DFT results

Within r2SCAN, CoIr5 (space group Amm2, #38) is found to have an average Co Bader charge of 0.56 e and an average Ir Bader charge of -0.11 e. Within r2SCAN, Ba2Ir3AuSn4 (space group P-4m2) is found to have an average Ba Bader charge of 1.30 e, an average Ir Bader charge of -1.25 e, an average Au Bader charge of -0.79 e and an average Sn Bader charge of 0.49 e. Within r2SCAN, RuAs3 (space group P-1, #2) is found to have an average Ru Bader charge of 0.07 e and an average As Bader charge of -0.02 e. Within r2SCAN+rVV10, C12H6N2O2S2 (space group P21/c, #14) is found to have an average C Bader charge of 0.25 e, an average H Bader charge of 0.25 e, an average O Bader charge of -1.24 e, an average N Bader charge of -1.36 e and an average S Bader charge of 0.37 e. Cs3GdSb2O6 (space group P-3m1, #164) was studied in r2SCAN, where its average Cs Bader charge equals 0.82 e, its average Gd Bader charge equals 2.22 e, its average Sb Bader charge equals 1.70 e and its average O Bader charge equals -1.35 e. Within r2SCAN, Hf3Pd2Cu (space group P4/mmm, #123) is found to have an average Hf Bader charge of 1.47 e, an average Pd Bader charge of -1.58 e and an average Cu Bader charge of -1.25 e. La4FeIn (space group Immm, #71) was studied in r2SCAN, where its average La Bader charge equals 0.78 e, its average Fe Bader charge equals -1.30 e and its average In Bader charge equals -1.81 e. BaCuPuTe4 (space group P21/m) was studied in r2SCAN+rVV10, where its average Ba Bader charge equals 1.39 e, its average Cu Bader charge equals 0.15 e, its average Pu Bader charge equals 1.59 e and its average Te Bader charge equals -0.78 e.